Computed values

Calculations on the gas-phase dissociative ionization e⁻ + ReS → Re⁺ + S + 2 e⁻ with ωB97M-V//ωB97X-D3(BJ) (remark: not checked against measurements; a ground state's spin is unsure) yield a thermochemical threshold energy at 0 K of 11.43 eV.
Calculations on the gas-phase dissociative ionization e⁻ + Zr(NH2)(NMe2) → Zr(NMe2) + NH2⁺ + 2 e⁻ with B2GP-PLYP-D3(BJ)//ωB97X-D3(BJ) (remark: not checked against measurements; a ground state's spin is unsure) yield a thermochemical threshold energy at 0 K of 15.33 eV.
With r2SCAN-D4//ωB97X-D3(BJ), we obtain for the gas-phase dissociative ionization e⁻ + InHF → InH⁺ + F + 2 e⁻ (remark: not checked against measurements) a thermochemical threshold energy at 0 K of 11.70 eV.
With B2GP-PLYP-D3(BJ)//ωB97X-D3(BJ), we obtain for electron-impact dissociative attachment of GaI2 gas forming GaI and I⁻ (remark: not checked against measurements) a thermochemical threshold energy at 0 K of -1.81 eV.
Calculations on the gas-phase dissociative ionization e⁻ + AsOCl2 → AsOCl + Cl⁺ + 2 e⁻ with CCSD(T)//ωB97X-D3(BJ) (remark: not checked against measurements) yield a thermochemical threshold energy at 0 K of 14.04 eV.
Calculations on the gas-phase DEA pathway of Zn(NH2)2 with Zn(NH2)⁻ as the ionic fragment and NH2 as the neutral fragment with B2GP-PLYP-D3(BJ)//ωB97X-D3(BJ) (remark: not checked against measurements) yield a thermochemical threshold energy at 0 K of 2.43 eV.
With CCSD(T)//ωB97X-D3(BJ), we obtain for the gas-phase dissociative electron attachment e⁻ + SbH2(SMe) → SbH(SMe) + H⁻ (remark: not checked against measurements) a thermochemical threshold energy at 0 K of 1.93 eV.
Calculations on the gas-phase ion-pair formation e⁻ + ZnMe(OtBu) → Zn(OtBu)⁺ + CH3⁻ + e⁻ with B2GP-PLYP-D3(BJ)//ωB97X-D3(BJ) (remark: not checked against measurements) yield a thermochemical threshold energy at 0 K of 11.19 eV.
Calculations on the gas-phase electron-impact dissociative ionization NH2 + e⁻ → H⁺ + NH + 2e⁻ with B2GP-PLYP-D3(BJ)//ωB97X-D3(BJ) (remark: not checked against measurements) yield a thermochemical threshold energy at 0 K of 17.46 eV.
With r2SCAN-D4//ωB97X-D3(BJ), we obtain for the electron-induced dipolar dissociation of gaseous NiFCl into F⁻ and NiCl⁺ (remark: not checked against measurements) a thermochemical threshold energy at 0 K of 10.64 eV.
With PBE0-D3(BJ)//ωB97X-D3(BJ), we obtain for the gas-phase dissociative ionization e⁻ + Zn(tBu)2 → Zn(tBu)⁺ + tBu + 2 e⁻ (remark: not checked against measurements) a thermochemical threshold energy at 0 K of 8.75 eV.
With PBE0-D3(BJ)//ωB97X-D3(BJ), we obtain for the gas-phase ion-pair formation e⁻ + InH2F → InHF⁺ + H⁻ + e⁻ (remark: not checked against measurements) a thermochemical threshold energy at 0 K of 9.93 eV.
Calculations on the gas-phase dissociative ionization e⁻ + AlMe(CF3) → Al(CF3) + CH3⁺ + 2 e⁻ with CCSD(T)//ωB97X-D3(BJ) (remark: not checked against measurements) yield a thermochemical threshold energy at 0 K of 11.58 eV.
With CCSD(T)//ωB97X-D3(BJ), we obtain for the gas-phase electron-impact dissociative ionization AlH2(SiH3) + e⁻ → H⁺ + AlH(SiH3) + 2e⁻ (remark: not checked against measurements) a thermochemical threshold energy at 0 K of 17.11 eV.
Calculations on the gas-phase DEA reaction GaF2Cl + e⁻ → GaF2⁻ + Cl with B2GP-PLYP-D3(BJ)//ωB97X-D3(BJ) (remark: not checked against measurements) yield a thermochemical threshold energy at 0 K of 1.25 eV.
With r2SCAN-D4//ωB97X-D3(BJ), we obtain for electron-impact dissociative attachment of NbCl4(NCO) gas forming NbCl3(NCO) and Cl⁻ (remark: not checked against measurements) a thermochemical threshold energy at 0 K of -0.33 eV.
Calculations on the gas-phase ion-pair formation e⁻ + CH2SiMe3 → CH3Si(CH)(CH3)2⁺ (rearranged) + H⁻ + e⁻ (parent molecule: trimethylsilylmethyl radical) with ωB97M-V//ωB97X-D3(BJ) (remark: not checked against measurements) yield a thermochemical threshold energy at 0 K of 9.30 eV.
Calculations on electron-impact cracking of SeHBr gas to SeBr⁺ + H + 2e⁻ with r2SCAN-D4//ωB97X-D3(BJ) (remark: not checked against measurements) yield a thermochemical threshold energy at 0 K of 11.92 eV.
With ωB97M-V//ωB97X-D3(BJ), we obtain for the gas-phase dissociative ionization e⁻ + Cu(nacnac)(NH3) → Cu(nacnac) + NH3⁺ + 2 e⁻ (nacnac: N,N'-dimethyl-2,4-pentanediiminato) (remark: not checked against measurements) a thermochemical threshold energy at 0 K of 10.85 eV.
Calculations on the gas-phase dissociative ionization e⁻ + GaH2(NMe2) → GaH(NMe2) + H⁺ + 2 e⁻ with CCSD(T)//ωB97X-D3(BJ) (remark: not checked against measurements) yield a thermochemical threshold energy at 0 K of 17.11 eV.
With B2GP-PLYP-D3(BJ)//ωB97X-D3(BJ), we obtain for the gas-phase dissociative electron attachment e⁻ + SnMe3(acac) → SnMe2(acac)⁻ (rearranged) + CH3 (acac: acetylacetonato) (remark: not checked against measurements) a thermochemical threshold energy at 0 K of 0.54 eV.
Calculations on the gas-phase dissociative electron attachment e⁻ + TiEtCl → TiCl + C2H5⁻ with PBE0-D3(BJ)//ωB97X-D3(BJ) (remark: not checked against measurements) yield a thermochemical threshold energy at 0 K of 2.85 eV.
With B2GP-PLYP-D3(BJ)//ωB97X-D3(BJ), we obtain for the NH3⁺ + W(CO)4 + 2e⁻ fragmentation channel of gas-phase W(CO)4(NH3) under electron impact (remark: not checked against measurements) a thermochemical threshold energy at 0 K of 11.67 eV.
Calculations on the gas-phase dissociative ionization e⁻ + ZrCl3(acac) → ZrCl3⁺ + acac + 2 e⁻ (acac: acetylacetonato) with r2SCAN-D4//ωB97X-D3(BJ) (remark: not checked against measurements) yield a thermochemical threshold energy at 0 K of 12.88 eV.
Calculations on the gas-phase dissociative ionization e⁻ + SiH3(CF3) → SiH3⁺ + CF3 + 2 e⁻ with B2GP-PLYP-D3(BJ)//ωB97X-D3(BJ) (remark: not checked against measurements) yield a thermochemical threshold energy at 0 K of 11.57 eV.
Calculations on the gas-phase dissociative ionization e⁻ + IrCp(C4H6) → Ir(C4H6) + Cp⁺ + 2 e⁻ (ligand: butadiene) with ωB97M-V//ωB97X-D3(BJ) (remark: not checked against measurements) yield a thermochemical threshold energy at 0 K of 13.86 eV.
Calculations on the gas-phase dissociative ionization e⁻ + ZnCl(hmds) → ZnCl + hmds⁺ (rearranged) + 2 e⁻ (hmds: bis(trimethylsilyl)amido) with r2SCAN-D4//ωB97X-D3(BJ) (remark: not checked against measurements) yield a thermochemical threshold energy at 0 K of 9.52 eV.
Calculations on the gas-phase dissociative ionization e⁻ + Ni(CO)(PMe3) → Ni(PMe3) + CO⁺ + 2 e⁻ with B2GP-PLYP-D3(BJ)//ωB97X-D3(BJ) (remark: not checked against measurements; a ground state's spin is unsure) yield a thermochemical threshold energy at 0 K of 16.68 eV.
With ωB97M-V//ωB97X-D3(BJ), we obtain for the gas-phase dissociative electron attachment e⁻ + FeI2(CO) → FeI(CO)⁻ + I (remark: not checked against measurements; spin-contaminated) a thermochemical threshold energy at 0 K of 0.77 eV.
With B2GP-PLYP-D3(BJ)//ωB97X-D3(BJ), we obtain for the gas-phase dissociative ionization e⁻ + FeCp(NH2) → Fe(NH2)⁺ + Cp + 2 e⁻ (remark: not checked against measurements) a thermochemical threshold energy at 0 K of 10.85 eV.
Calculations on the gas-phase dissociative electron attachment e⁻ + Al(tBu)Cl2 → Al(tBu)Cl + Cl⁻ with r2SCAN-D4//ωB97X-D3(BJ) (remark: not checked against measurements) yield a thermochemical threshold energy at 0 K of 1.39 eV.
Calculations on the gas-phase dissociative electron attachment e⁻ + CoCl2(OMe2) → CoCl(OMe2) + Cl⁻ with r2SCAN-D4//ωB97X-D3(BJ) (remark: not checked against measurements) yield a thermochemical threshold energy at 0 K of 0.21 eV.